Calculated properties

We ran r2SCAN meta-GGA on an In atom (bonded to 5 O at 2.08 to 2.13 Å) in low-density a-InGaZnO4 model with ρ = 4.75 g·cm⁻³ (defect-free, quenched sample 7) (remark: such values missed their lab check, which had only other elements; a learned potential made the glass) and found that its ¹¹⁵In quadrupole coupling C_Q (eQV_zz/h) is 134 MHz and its EFG asymmetry parameter η is 0.78.